Simulation summary

Li2BeZnSb2 (P-4m2); DSH; calculated minimum vertical band gap: 1.318 eV
Ba2Ca2SbTe2Cl (I4/mmm); AM05; cell volume per atom: 36.8 Å³/atom
RuWO5 (I4mm); DFT-PBEsol; lowest Γ-point phonon frequency excluding acoustic modes (imaginary reported as negative): -154.4 cm-1
MnTe2 (P-3m1), using the VTe2 cell parameters; LDA (VWN); total magnetic moment per atom: 0.93 μB/atom
CoPdCu (Imm2); DFT (LDA); DOS within ~0.2 eV of EF: 1.196 states/eV per atom; mean Fermi speed: 2.415 10⁵ m/s; spin polarization ratio near the Fermi energy: -75.75 %; max. atomic spin moment ms: 1.674 μB
FrScO2 (P63/mmc); HSE03+SOC; lowest Γ-point phonon frequency excluding acoustic modes (imaginary reported as negative): 34.04 cm-1
BaZn2Ge2 (I4/mmm); DFT-HSE06; DOS within ~0.2 eV of EF: 0.123 states/eV per atom
LiTlBr2 (Cmcm); DFT-PBEsol (remark: without LO-TO splitting); highest optical phonon frequency at Γ: 343 cm-1
GaAl4As2N3 (C2); DFT (LDA); electron effective mass: 0.31 mₑ
SiGe3N4 (Pm); DFT (LDA) (remark: doubtful: it includes the strain energy of another functional's geometry); mixing energy relative to SiN and GeN in the Pnnm structure: 2.447 meV atom⁻¹
ZrMoZn4 (F-43m), +1% biaxial strain in (111), no Poisson relaxation; LAK; DOS within ~0.2 eV of EF: 0.408 states/eV per atom
VPdGa2 (P4/mmm); PET-OMat-S (machine-learned potential); Voigt–Reuss–Hill shear modulus: 43.51 GPa; VRH-averaged elastic modulus E: 118.0 GPa; elastic constant C11: 226.2 GPa; elastic constant C12: 57.92 GPa; elastic constant C13: 122.3 GPa; elastic constant C33: 172.4 GPa
YCd2PO6 (R-3); DFT (LDA); cell volume per atom: 10.9 Å³/atom
Co3NiCu8 (P-3m1); OFR2 (remark: doubtful: it includes the strain energy of another functional's geometry); mixing energy relative to NiCu2 and CoCu2 in the P-3m1 structure: 9.638 meV atom⁻¹
BaSrAl4O8 (P-31m); DFT-PBEsol; formation enthalpy: -3.09 eV/atom
Tl3SO4F (P-43m); DFT-PBEsol; hole effective mass mh* harmonically averaged over directions: 0.945 mₑ